DFT results

Al1 Li1 P2 S6 in C2/c, no. 15, hole carriers by HSE06 + spin-orbit coupling → 600 K Seebeck coefficient when doped to 1e+18 carriers per cubic centimeter 724 μV/K, 600 K Seebeck coefficient when doped to 1e+19 carriers per cubic centimeter 526 μV/K, 600 K Seebeck coefficient when doped to 1e+20 carriers per cubic centimeter 328 μV/K, 600 K Seebeck coefficient when doped to 1e+21 carriers per cubic centimeter 140 μV/K